PBEsol+D3 gives the (100) ordered CdS₀.₈Se₀.₂ surface (space group Imm2) (slab thickness = 6.2 Å) (remark: doubtful: it includes the strain energy of another functional's geometry) a surface energy of 0.7 J/m2.

PBE predicts that the (010) Al₃NiPtTi surface (space group Amm2) (slab thickness = 7.8 Å) (remark: doubtful: it includes the strain energy of another functional's geometry) has a surface energy of 1.7 J/m2.

PBEsol predicts that the (100) surface of beta-tin-type InSb (space group I-4m2) (14.5 Å film) has a surface energy of 0.4 J/m2.

EAM (force field) predicts that the (010) Al₃Ni₂Co surface (space group Cmmm) (slab thickness = 12.3 Å) has a surface energy of 1.1 J/m2.

PBEsol predicts that the (001) Co surface (space group Fd3̄m) (slab thickness = 7.5 Å) has a surface energy of 2.8 J/m2. Experiment gives Co (Fm-3m) a mean surface energy of 1.95 J/m² (solid at melting point).

revTPSS predicts that the (101) surface of CdIn2Se4 (space group I-42m) (5.3 Å film) (remark: doubtful: it includes the strain energy of another functional's geometry) has a surface energy of 0.4 J/m2.

PBEsol predicts that the (001) body-centered tetragonal In surface (slab thickness = 4.3 Å) has a surface energy of 0.6 J/m2. As measured, In (I4/mmm) has a mean surface energy of 0.6 J/m².

LDA predicts that the (112̄0) ordered Ga₀.₅Al₀.₅Sb surface (space group R3m) (slab thickness = 4.3 Å) (remark: doubtful: it includes the strain energy of another functional's geometry) has a surface energy of 0.6 J/m2.

r2SCAN predicts that the (100) NbTa₅C₆ surface (space group C2/m) (slab thickness = 14.2 Å) (remark: doubtful: it includes the strain energy of another functional's geometry) has a surface energy of 3.4 J/m2.

PBEsol gives the (010) GeSiC surface (space group Imm2) (slab thickness = 5.1 Å) a surface energy of 1.7 J/m2.

PBE predicts that the (111) fluorite-type CoSi₂ surface (slab thickness = 15.3 Å) (remark: doubtful: it includes the strain energy of another functional's geometry) has a surface energy of 1.5 J/m2.

PBEsol gives the (001) PtCoSi₂ surface (space group P2₁) (slab thickness = 14.1 Å) a surface energy of 1.3 J/m2.

PBEsol predicts that the (100) surface of C54 TiGe2 (space group Fddd) (11.2 Å film) has a surface energy of 1.8 J/m2.

PBEsol gives the (010) surface of Sc4AlInN6 (space group Cmmm) (13.4 Å film) (remark: doubtful: it includes the strain energy of another functional's geometry) a surface energy of 1.2 J/m2.

PBEsol gives the (010) Si₃CSn₂ surface (space group Imm2) (slab thickness = 11.8 Å) a surface energy of 1.1 J/m2.

WC predicts that the (110) InP surface (slab thickness = 4.2 Å) (remark: doubtful: it includes the strain energy of another functional's geometry) has a surface energy of 0.6 J/m2. When the (110) surface of InP (F-43m) is measured, the surface energy is 0.86 J/m² (single crystal, (110) face, indentation bend fracture).

CHGNet 0.3.0 (machine-learned potential) predicts that the (111) Ni surface (slab thickness = 12.0 Å) has a surface energy of 1.7 J/m2. Experimentally, Ni (Fm-3m) has a mean surface energy of 2.385 J/m² (high temperature, printed temperature unit doubtful).

PET-MAD-S 1.6 (machine-learned potential) gives the (001) surface of rutile VO2 (space group P42/mnm) (4.1 Å film) a surface energy of 1.5 J/m2.

r2SCAN predicts that the (001) Ta₂NbV₂C₅ surface (space group Immm) (slab thickness = 23.0 Å) (remark: doubtful: it includes the strain energy of another functional's geometry) has a surface energy of 3.6 J/m2.

PBE gives the (100) Bi₃Ga₂In surface (space group I4̄m2) (slab thickness = 9.3 Å) a surface energy of 0.3 J/m2.

PBE predicts that the (10-10) surface of MoRe (space group R-3m) (6.4 Å film) has a surface energy of 2.9 J/m2.

PET-OMAD-S (machine-learned potential) gives the (112̄0) ordered ZnSe₀.₅Te₀.₅ surface (space group P3m1) (slab thickness = 8.4 Å) a surface energy of 0.3 J/m2.

PBE gives the (100) AlGa₂Sb₃ surface (space group Imm2) (slab thickness = 8.8 Å) a surface energy of 0.5 J/m2.

PBEsol gives the (101̄0) Ru surface (slab thickness = 9.3 Å) a surface energy of 3.5 J/m2.